Calculated properties

O vacancy near the interface of nitrided SiO2 on 4H-SiC(11-20), 0.6 Å into the amorphous SiO2 from interface 1, at a site bonded to 2 Si by HISS (remark: one site in one model; one charge is only metastable; the defect moves or rebonds away from this site; the same calculation in HSE06 missed its lab check) -> defect level (0/-2) above EV of 4H-SiC 4.58 eV, defect level (-1/-2) above EV of 4H-SiC 3.95 eV
interstitial H near the interface of Al2O3 on 4H-SiC(0001), 4.6 Å into the amorphous Al2O3 from interface 2, the C face, (000-1), of 4H-SiC against Al2O3, bonded to 1 O at charge +1, bonded to 1 O at charge -1 by r²SCAN (remark: one site in one model; includes a wider rearrangement of the stack; involves a charge that breaks a bond of the interface's own; the H stays a proton, with its electrons on the stack's own atoms; not converged with the cell's size; its depth differs with its charge; the same calculation in HSE06 missed its lab check) -> defect level (+1/-1) above EV of 4H-SiC 0.14 eV